Si dangling bond back-bonded to two Si and one O near the interface of the HfO<sub>2</sub>/SiO<sub>2</sub>/Si(001) stack, 0.5 Å into the Si from interface 4, the lower (001) face of Si against SiO2, total charge -1, reaction: Si-H + H in a bond of the channel → bare Si + H2 | HISS (remark: one path at one site in one model; the bonds that change differ from those named; the products have a lower arrangement; the same calculation in HSE06 missed its lab check) | energy of the final state relative to the neutral dangling bond alone, H2 in the gas and an electron at the conduction edge of Si: 0.11 eV